DFT results

YNbO₄ (space group P4̄m2, #115)
functional: PBEsol
formation energy: -3.06 eV per atom

CdCu₄O₅ (space group I4/mmm, #139)
functional: SevenNet-0 (machine-learned potential)
formation energy: -0.51 eV per atom

K₂LiP (space group Cmcm, #63)
functional: PET-MAD-S 1.6 (machine-learned potential)
formation energy: -0.50 eV per atom

FeCo₃Si₂ (space group Cm, #8), Cm configuration, 38% heteroatomic pairs
functional: HSE06
remark: doubtful: it includes the strain energy of another functional's geometry
formation energy: -0.31 eV per atom